r2SCAN+rVV10 run on tetragonal GaZn4AgV2 (space group P4/mmm) finished: E_form = -0.07 eV atom⁻¹
r2SCAN run on tetragonal Cu5Si2 (space group P4/mmm) finished: volumetric mass density = 7.16 g/cm³, energy above the convex hull of competing phases = 125 meV per atom, cohesive energy (E_coh) = 4.06 eV atom⁻¹, DOS at E_F = 0.28 per eV per atom
r2SCAN+rVV10 run on triclinic SnIn2O5 (space group P1) finished: E_form = -1.89 eV atom⁻¹
r2SCAN+rVV10 run on Hf2TeO6 (space group P-1) finished: E_form = -2.93 eV atom⁻¹
r2SCAN run on orthorhombic Sn2ZrO6 (space group Pbcn) finished: volumetric mass density = 6.48 g/cm³, energy above the convex hull of competing phases = 31 meV per atom, cohesive energy (E_coh) = 5.71 eV atom⁻¹
r2SCAN run on orthorhombic Mo13Ti3 (space group Amm2), (211)-oriented surface finished: surface formation energy = 3.14 J/m^2
r2SCAN+rVV10 run on monoclinic WMg2Se5 (space group P2) finished: E_form = -0.88 eV atom⁻¹
r2SCAN+rVV10 run on tetragonal VScCoS4 (space group P4122) finished: volume per atom = 18.2 Å³ per atom
HSE06 run on triclinic Zr3NS4O17F5 (space group P1) finished: calculated band gap E_g = 3.16 eV
r2SCAN run on rhombohedral Al2GaAg (space group R-3m), (01-12)-oriented surface finished: work function φ = 4.29 eV
r2SCAN run on ZrSi2N4 (space group Pbam) finished: net magnetization = 0.00 Bohr magnetons per atom
rev-vdW-DF2 run on rhombohedral Sn2CuAs2 (space group R-3m) finished: net magnetization = 0.00 Bohr magnetons per atom
r2SCAN+rVV10 run on monoclinic Sn2InCuSiN4 (space group Pm) finished: volumetric mass density = 5.11 g/cm³, energy above the convex hull of competing phases = 151 meV per atom, cohesive energy (E_coh) = 4.43 eV atom⁻¹, DOS at E_F = 0.18 per eV per atom
r2SCAN run on monoclinic Ga4O3 (space group C2/c) finished: E_form = -1.49 eV atom⁻¹
r2SCAN+rVV10 run on tetragonal TiPdS2 (space group P4/mmm) (remark: the magnetic order is undecided) finished: net magnetization = 0.13 Bohr magnetons per atom
r2SCAN run on cubic CrCa2H6 (space group Fm-3m), (111)-oriented surface finished: IP = 1.93 eV